Simulation summary

Formula, Space group, Method, Result
trigonal BrCrPo, P3m1, r2SCAN+rVV10, electron density of states mass 1.4 m_e; effective density of conduction states at 300 K 4.2e+19 per cm³; distance to the next conduction band of its spin 0.46 eV; distance to the conduction bottom of the other spin 1.29 eV; hole mass 0.63 m_e; hole density of states mass 1.0 m_e
triclinic C13H6S12, P-1, r2SCAN+rVV10, electron density of states mass 3.4 m_e; effective density of conduction states at 300 K 1.6e+20 per cm³; distance to the next conduction band 0.07 eV; hole mass 1.6 m_e; hole density of states mass 1.6 m_e; effective density of valence states at 300 K 5e+19 per cm³
monoclinic HfRb2Se6Y2, C2/m, r2SCAN+rVV10, electron density of states mass 0.96 m_e; effective density of conduction states at 300 K 2.4e+19 per cm³; distance to the next conduction band 0.30 eV; hole mass 0.69 m_e; hole density of states mass 1.5 m_e; effective density of valence states at 300 K 4.6e+19 per cm³
orthorhombic Mn2NiTe2, Ibam, r2SCAN+rVV10, electron density of states mass 5.1 m_e; effective density of conduction states at 300 K 2.9e+20 per cm³; distance to the next conduction band of its spin 0.01 eV; hole mass 0.51 m_e; hole density of states mass 0.80 m_e; effective density of valence states at 300 K 1.8e+19 per cm³